Computed values

Calculations on Sc₂Fe₃Cu intermetallic (P6₃/mmc) with r2SCAN meta-GGA yield a states at the Fermi level per eV per atom of its element (Sc 3d) of 0.51, a states at the Fermi level per eV per atom of its element (Fe 3d) of 0.69 and a states at the Fermi level per eV per atom of its element (Cu 3d) of 0.15.